1. SrMnRhGe2 (No. 119): SevenNet-l3i5 (machine-learned potential) formation enthalpy -0.54 eV per atom
2. K2MnReF12 (R-3m): r²SCAN formation enthalpy -2.62 eV per atom
3. ReSeTe (P-1): MACE-MPA-0+D3(BJ) (machine-learned potential) formation enthalpy -0.26 eV per atom
4. CaAu4Cd2 (I4/mmm): HSE (remark: doubtful: it includes the strain energy of another functional's geometry) formation enthalpy -0.45 eV per atom
5. Ca3Ag2Zn (No. 123): r²SCAN formation enthalpy -0.26 eV per atom
6. Ga2Al10As7PSb4 (Cm): optPBE-vdW formation enthalpy -0.37 eV per atom
7. Ti4AuZnC2 (P-6m2): r²SCAN formation enthalpy -0.71 eV per atom
8. Nb6AlGaC2 (No. 38): SOGGA (remark: doubtful: it includes the strain energy of another functional's geometry) formation enthalpy -0.53 eV per atom
9. Co3Ga2 (No. 123): GGA-PBEsol formation enthalpy -0.23 eV per atom
10. Co3Ag (P-6m2): GGA-PBEsol formation enthalpy 0.26 eV per atom
11. Mg3Y3RhPd2 (No. 189): r²SCAN formation enthalpy -0.68 eV per atom
12. TiV2Ta3Ge3 (No. 38): r²SCAN formation enthalpy -0.44 eV per atom
13. HfZr2TiTe8 (P2/m): HSE06+D3(BJ) (remark: doubtful: it includes the strain energy of another functional's geometry) formation enthalpy -0.95 eV per atom
14. TaV2N (No. 12): GGA-PBEsol formation enthalpy -0.85 eV per atom
15. IrPdSi2 (No. 26): BEEF-vdW (remark: doubtful: it includes the strain energy of another functional's geometry) formation enthalpy -0.57 eV per atom
16. FeSbSe (No. 14): HSE formation enthalpy 0.03 eV per atom
17. Pt4Ni3Pd3Cu2 (No. 139): MACE-MPA-0 (machine-learned potential) formation enthalpy -0.04 eV per atom
18. CoRhNi4Si6 (No. 139): HSE (remark: doubtful: it includes the strain energy of another functional's geometry) formation enthalpy -0.33 eV per atom
19. ScGa2AlN4 (No. 6): LDA formation enthalpy -1.30 eV per atom
20. Y6BS5 (No. 12): SevenNet-l3i5 (machine-learned potential) formation enthalpy -1.84 eV per atom
21. WCo8 (No. 139): LDA (remark: doubtful: it includes the strain energy of another functional's geometry) formation enthalpy 0.05 eV per atom
22. OsGe (No. 198): SevenNet-0 (machine-learned potential) formation enthalpy 0.00 eV per atom
23. Cu2In2S3Te (No. 5): r²SCAN formation enthalpy -0.56 eV per atom
24. HfZrAg (No. 123): vdW-DF-cx (remark: doubtful: it includes the strain energy of another functional's geometry) formation enthalpy -0.12 eV per atom
25. NbMoHf2O8 (C222): GGA-PBEsol formation enthalpy -2.89 eV per atom
26. W2RuSe4 (No. 2): GGA-PBEsol formation enthalpy -0.49 eV per atom
27. Y3Ir2NiAl3 (No. 189): r²SCAN formation enthalpy -0.86 eV per atom
28. Cu3NiTeSe3 (No. 160): r²SCAN formation enthalpy -0.16 eV per atom
29. ZrS2 (zirconium disulphide) (No. 11): LDA (remark: doubtful: it includes the strain energy of another functional's geometry) formation enthalpy -1.70 eV per atom [measured: ZrS2 (α, P-3m1): formation enthalpy -577.39 kJ/mol (298 K)]
30. Ge4Ga4Bi4Se3S (No. 156): r2SCAN+D3(BJ) formation enthalpy -0.22 eV per atom
31. W2SeTe3 (No. 11): LDA (remark: doubtful: it includes the strain energy of another functional's geometry) formation enthalpy -0.21 eV per atom
32. TiSn4S9Se (No. 8), free-standing 2D crystal, 1-layer-thick film: rVV10 formation enthalpy -0.54 eV per atom